{"compound": "Pd₂SiS₆", "space_group": "C2/m", "method": "r2SCAN+D3(BJ)", "average nearest-neighbor distance at the 6-coordinate Si site [Å]": 2.311}